First-principles data

Calculations on an In atom (bonded to 5 O; to 6 O without the defect; 3.89 Å from the defect) at interstitial H (charge -1; as a hydroxyl; nearest metals In at 2.5 Å, In at 2.6 Å, In at 2.6 Å, In at 2.7 Å and In at 3.0 Å) in amorphous In2O3 with r²SCAN (remark: such values missed their lab check, which had only other elements; a learned potential made the glass; it may ionize in a larger cell; metals trap two of the electrons, and in HSE06 such forms are almost never as stable as charge +1; includes a lasting rearrangement of the glass) yield a quadrupole coupling constant C_Q of ¹¹⁵In of 195 MHz and an EFG asymmetry parameter η of 0.45. Calculations on Sn_i in a-C:H with 36 at.% H (charge 0, mean over cells) with r²SCAN (remark: not checked against measurements; the glass is a bond-switching model; a lower path may be missing) yield an overall barrier to travel 10 Å from the most stable position of 2.78 eV. With PBEsol at r2SCAN's lattice, we obtain for Sc_Zr–Cl_O in baddeleyite (zirconium oxide) (charge +2, at a 3-fold site of O, C1 symmetry) a Cl-O bond distance at the defect site of 1.766 Å. With r2SCAN on HSE06 geometries, we obtain for the Co_La defect in hexagonal lanthanum(III) oxide (charge 0, spin 2, about Cs symmetry, nucleus: O with 1 Co at 1.83 Å and 3 La at 2.54 to 2.61 Å, 1.83 Å from the atom with the most spin, mean of 2 alike) a nuclear quadrupole coupling constant of ¹⁷O of -1.96 MHz and a Voronoi spin population of the atom of 0.297 electrons. With ωB97X-D3(BJ), we obtain for the Ta(C₂H₅)(CH₃O)₄···Zn(C₂H₅)(CH₃O) product complex formed by gas-phase ligand exchange between Ta(CH₃O)₅ and Zn(C₂H₅)₂ (singlet) a Zn–O distance (bond formed in the reaction) of 2.06 Å and a Mayer bond order of the Zn–O bond formed in the reaction of 0.33. With RPBE on rescaled r2SCAN geometries, we obtain for the Fᵢ defect in Os (osmium) in P6₃/mmc (under 1 bar each of HF and H2, if no compound forms) (remark: not checked against measurements) a log10 of the fluorine solubility (atoms per host atom) at 100 °C of -113.9, a log10 of the fluorine solubility (atoms per host atom) at 400 °C of -65.4 and a log10 of the fluorine solubility (atoms per host atom) at 800 °C of -42.8. Calculations on the Mn_Al defect in α-aluminium oxide (charge -1, spin 5/2, about C3 symmetry, nucleus: Al with 6 O at 1.90 to 1.93 Å, 2.76 Å from the atom with the most spin) with HSE06 (remark: the isotropic part lacks core polarization) yield a smallest-magnitude principal component of A(²⁷Al) of -1.26 MHz, a principal ²⁷Al hyperfine coupling of second-largest magnitude of -1.26 MHz and a largest-magnitude principal value of the ²⁷Al hyperfine tensor of 1.33 MHz. Calculations on a rock-salt MgO supercell with 1 of its 16 Mg atoms replaced by Be ((001) film clamped to the lattice of VN, space group Cm, pseudocubic axes a ≤ b) with r2SCAN+rVV10 (remark: this method missed its lab check; r2SCAN+rVV10 missed a lab check of how strain shifts anatase's soft mode) yield a soft-mode frequency (E ∥ a) of 419 1/cm, a soft phonon frequency for polarization along b of 419 1/cm, a proportion of the ionic dielectric response along a arising from the soft phonon of 0.15, a soft-mode fraction of the ionic dielectric constant along b of 0.15 and a soft-mode share of the c-axis lattice permittivity of 0.38. With HSE06 on r2SCAN geometries, we obtain for an O atom (bonded to 1 In and 2 Ga at 1.88 to 2.08 Å) in amorphous In-Ga-Zn oxide (In:Ga:Zn = 1:4:1) (defect-free, quenched sample 7) (remark: such values missed their lab check; a learned potential made the glass) a ¹⁷O quadrupole coupling constant (C_Q) of 4.82 MHz. With HSE06, we obtain for Cuᵢ–Zr_Si in α-quartz silicon dioxide (in its lowest form at each charge) (remark: the supercell may bias an open shell's anisotropy; not checked against measurements) a CTL (+2/+1) referenced to the valence band edge, cell volume changed hydrostatically by -1.5% of 1.504 eV, a CTL (+2/+1) referenced to the valence band edge, cell volume changed hydrostatically by +1.5% of 1.412 eV, an ε(+2/+1) − E_VBM at -2% biaxial (001) strain of 1.527 eV, an ε(+2/+1) − E_VBM at +2% biaxial (001) strain of 1.373 eV, an ε(+2/+1) − E_VBM for the lowest-energy orientation under [100] uniaxial stress at -1% strain of 1.483 eV and an ε(+2/+1) − E_VBM for the lowest-energy orientation under [100] uniaxial stress at +1% strain of 1.477 eV. With DD-r2SCAN, we obtain for the V_O defect in zircon-type ZrSiO₄ (net spin 1 μB at charge +1 and 0 μB at charge 0) (remark: one charge is never the lowest (negative U)) a (1+/0) charge transition level above the VBM of 3.84 eV and a (1+/0) charge transition level below the CBM of 3.84 eV. Calculations on the Ta_Hf defect in ordered Hf₀.₅Zr₀.₅O₂ in P2₁ (an ordered alloy) with G0W0@r2SCAN + r2SCAN relaxation energies (remark: spin-orbit coupling matters here, and is left out; less sure for a partly filled d or f shell; an unsure finite-size correction; the carriers may be the host's own; a charge may not be stable; the host's gap may be too narrow; not converged with the cell's size; not checked against measurements) yield a (3-/5-) charge transition level above the VBM of 5.45 eV. With HSE06 on r2SCAN geometries, we obtain for an O atom (neighbours In at 2.02 Å (which has 5 O), In at 2.11 Å (6 O), In at 2.12 Å (6 O); 2.58 Å from the defect) at interstitial H (charge -1; as H on metal; nearest metals In at 1.8 Å, In at 2.1 Å, In at 2.4 Å, Zn at 3.0 Å and Zn at 3.1 Å) in a-In-Zn-O (cation ratio In:Zn = 2:1) (remark: such values missed their lab check; a learned potential made the glass; usually not the lowest form at this charge) a ¹⁷O quadrupole coupling constant (C_Q) of 4.72 MHz and an EFG asymmetry parameter η of 0.48. Calculations on diffusion of interstitial Cl in AlTiN₂ in I4₁/amd (at rest Cl takes a site of N and pushes that atom out, in the fastest direction, within the (001) plane) with r2SCAN+rVV10 + harmonic transition-state theory on rescaled r2SCAN geometries and vibrations (remark: not checked against measurements; the small cell strains the interstitial, raising its energy; the small cell strains the saddle, raising its energy; a lower path may have been missed; most of the impurity would be trapped at vacancies, so a measured diffusivity would be lower) yield a base-10 logarithm of the diffusivity D (m²/s) at 100 °C of -56.4, a base-10 logarithm of the diffusivity D (m²/s) at 400 °C of -34.6, a base-10 logarithm of the diffusivity D (m²/s) at 800 °C of -24.5, a diffusion activation energy Q (from the slope of the Arrhenius plot at 400 °C) of 3.62 eV and a log10 of the diffusion pre-exponential factor D0 (m²/s) at 400 °C of -7.5. Calculations on Zn_Ga–Be_Ga in β-gallia (in its lowest form at each charge) with r²SCAN (remark: not checked against measurements) yield a (0/1-) charge transition level above the VBM of 0.32 eV, a pressure coefficient of the (0/-1) transition level relative to the valence band maximum of -26 meV/GPa and a shift per unit pressure of the (0/-1) trap depth measured from the conduction band edge, EC − ET of 71 meV/GPa. With PBEsol on r2SCAN+rVV10 geometries, we obtain for a shorted capacitor of wurtzite Al0.67Sc0.33N (0001) between Ti-ended TiN(111) electrodes (8 cation planes thick, ordered alloy with zigzag chains of the rarer cation, rock-salt TiN strained to fit the film, abrupt single-domain model, with Mo in place of the metal of the electrode's first plane at its top interface, polarized toward the top interface) (remark: not checked against measurements; the electrode is strained by up to 5.6%) a shift in the top-interface electron SBH from the unmodified interface's of -0.11 eV. With HSE06 on r2SCAN geometries, we obtain for an O atom (bonded to 3 Ga at 1.82 to 1.97 Å) (the lower in coupling of 2 such) in a-In-Ga-O (cation ratio In:Ga = 1:5) (defect-free, quenched sample 7) (remark: such values missed their lab check; a learned potential made the glass; the sign means little, as η is near 1) a ¹⁷O quadrupole coupling constant (C_Q) of -5.39 MHz. With PBEsol ΔSCF on r2SCAN+rVV10 geometries, we obtain for a C atom (bonded to 2 H and 2 F) of intact adsorbed CH2F2 on HfO₂(1̄11) (monoclinic, hydroxylated, 2.3 terminal OH nm⁻² + 2.3 bridging OH nm⁻²) (coverage 0.76 per nm²) (remark: its lab check passed, but had no case like this; less sure, as electrons probably drifted into a level that the hole pulls down) a C 1s binding energy (referenced to the vacuum level of the adsorbate-free surface, calibrated to one measured line) of 294.95 eV. With HISS + transition-state theory with r2SCAN prefactors, we obtain for interstitial O in amorphous In-Ga-Zn oxide (In:Ga:Zn = 5:1:6) (mean over sites) (remark: a learned potential made the glass; not checked against measurements; it may sooner change its charge at most sites; a lower hop is often missed) a log10 of the lowest-barrier hop rate per second, charge 0, O-O bond passing to another pair of O, at 100 °C of -11.0, a log10 of the lowest-barrier hop rate per second, charge 0, O-O bond passing to another pair of O, at 250 °C of -4.0 and a log10 of the lowest-barrier hop rate per second, charge 0, O-O bond passing to another pair of O, at 400 °C of -0.2. With r²SCAN, we obtain for F-43m CdTe containing 9.0×10²⁰ cm⁻³ of N_Te defects (6.25% of Te sites) (periodic array of neutral dopants, at the undoped r2SCAN+rVV10 lattice, no spin-orbit coupling) (remark: the same calculation in HSE06 missed its lab check) an optical bandgap increase with EF lowered rigidly in the undoped host bands to give the same hole count of 0.386 eV, a conductivity effective mass of the undoped host with the same number of holes in the rigid-band model of 0.637 m_0 and an unscreened ħω_p (undoped host, rigid bands, same hole concentration) of 1.40 eV. With r²SCAN, we obtain for V_Te–N_Te in ZnTe (zinc telluride) (charge +1, Cs symmetry, local vibrational mode: the highest of 6 found about its light atoms, mainly a stretch of Zn-N) (remark: the structure may be metastable in r2SCAN; further local modes may be missing) a harmonic wavenumber shift Δν for ¹⁵N-for-¹⁴N substitution at the defect's nitrogen atom of -17.5 1/cm. With r²SCAN, we obtain for S_As–N_As in GaAs (gallium(III) arsenide) (charge +1, Cs symmetry, atom: the defect's S, with 4 Ga as neighbours) (remark: the cell may be too small) an Einstein wavenumber ν̃_E in the stiffest direction with the remaining atoms held fixed of 246 1/cm, a middle principal Einstein frequency of the atom with the rest of the lattice held fixed of 237 1/cm and a ν̃_E (softest axis, all other atoms fixed) of 197 1/cm. With RPBE on rescaled r2SCAN geometries, we obtain for an additional N atom in a-TaC (in one cell, at the most stable site, with nearby atoms Ta 1.92, Ta 2.05, Ta 2.06 Å away, without zero-point energy) (remark: not checked against measurements; a site's energy may be too low, if the glass itself settled; a most stable site has a host atom moved to another place, and a lower one may have been missed; a learned potential made the glass) an incorporation energy per atom at the most stable site (N₂ gas reference) of -1.35 eV. Calculations on a surface Cl atom (bonded to Ge, and to Ga of the adsorbate; 0.1 Å above the adsorbate-free surface's top heavy atom) beside reacted GaEt3 (split into C4H10ClGa (with Cl from the slab, on Cl) and C2H5 (on Ge)) on Si0.5Ge0.5(100)-(2×1), with one Cl on each dimer atom (coverage 0.82 per nm²) with PBEsol ΔSCF on r2SCAN+rVV10 geometries (remark: its lab check passed, but had no case like this; one random arrangement of the alloy; other products may be lower) yield a Cl 2p3/2 binding energy (referenced to the vacuum level of the adsorbate-free surface, calibrated to one measured line) of 204.69 eV. Calculations on the Co_Si defect in TiSi (titanium monosilicide) in Pnma (rich limits set by the pure elements or spontaneous vacancies, ignoring other compounds) with optB86b-vdW on r2SCAN geometries (remark: not checked against measurements) yield a solution energy of Co under Ti-rich conditions, relative to bulk Co of -0.46 eV and a solution energy of Co under Si-rich conditions, relative to bulk Co of 1.09 eV. With r2SCAN+rVV10//rev-vdW-DF2, we obtain for solid BiF5 (chain structure, space group I4/m, 1 formula unit per primitive cell) (remark: the same calculation in rev-vdW-DF2 missed its lab check on differences between like compounds; melting and decomposition are ignored; the crystal's bond lengths may be wrong, to judge by measurements) a log10 VP (Pa, 0 °C) of -7.4, a log10 VP (Pa, 25 °C) of -5.5, a log10 VP (Pa, 50 °C) of -3.8, a log10 VP (Pa, 100 °C) of -1.3 and a T_sub at a vapor pressure of 1 Torr of 470 K. With r²SCAN, we obtain for an In atom (bonded to 6 O; 2.99 Å from the defect) at interstitial H (charge -1; as a hydroxyl; nearest metals Zn at 2.5 Å, In at 2.6 Å, In at 2.9 Å, In at 2.9 Å and In at 3.0 Å) in a-In-Zn-O (cation ratio In:Zn = 5:1) (remark: not checked against measurements; a learned potential made the glass; it may ionize in a larger cell; metals trap two of the electrons, and in HSE06 such forms are almost never as stable as charge +1; without the cell's charged background, about 0.2 eV higher per unit of positive charge; with the core hole its sign may differ) an In 1s BE shift (initial state only) vs. mean In BE of the defect-free film of -0.46 eV and a defect-induced initial-state shift in the In 1s binding energy of the same atom of 0.09 eV. With r2SCAN+rVV10, we obtain for the TiN/o-Hf₀.₅Zr₀.₅O₂/TiN stack in short circuit ((001)-oriented Pca2_1 film, Ti-terminated (111) electrodes) (8 cation planes thick, ordered alloy, at -1% biaxial strain, rock-salt TiN strained to fit the film, abrupt single-domain model, polarization counted from cubic fluorite) (remark: not checked against measurements) an Ez in the film (+z along the out-of-plane polarization) of 0.0 MV/cm. Calculations on rock salt AlN with In on 16.7% of the cation sites and Y on 16.7% of the cation sites (stress-free, one quasi-random Al32In8Y8N48 cell) with r2SCAN+rVV10 (remark: the same calculation in HSE06 missed its lab check) yield a calculated band gap (counting any defect levels) of 2.85 eV. Calculations on an O atom (bonded to 1 In and 4 Zn; 3.29 Å from the defect) at an O vacancy (charge +2; the missing O was bonded to 4 Zn; nearest metals Zn at 1.8 Å, Zn at 1.9 Å, Zn at 2.0 Å, Zn at 2.1 Å and Zn at 3.0 Å) in amorphous In-Zn oxide (In:Zn = 1:3) with r²SCAN (remark: not checked against measurements; a learned potential made the glass; without the cell's charged background, about 0.2 eV higher per unit of positive charge; with the core hole its sign may differ) yield an O 1s BE shift (initial state only) vs. mean O BE of the defect-free film of 0.01 eV and a defect-induced initial-state shift in the O 1s binding energy of the same atom of -0.06 eV. With BEEF-vdW on rev-vdW-DF2 geometries, we obtain for an ordered monolayer of the alkyne C14H26 (R-C≡CH → RCC* + ½ H2, R = dodecyl) on bare Ag(111) (5.56 molecules per nm², 2 per cell) (remark: not checked against measurements) an average reaction energy per adsorbate (uncoated surface and gas as reference, negative = favourable) of -0.42 eV and a Φ_bare of 4.65 eV. With RPBE, we obtain for diffusion of the pair of substitutional Sn and a vacancy on Si sites along the (131) twin boundary in C54 TiSi2 (with a the shortest axis and c the longest) (remark: not checked against measurements) a segregation energy relative to the same defect in bulk TiSi₂ (negative = favourable) of -1.32 eV.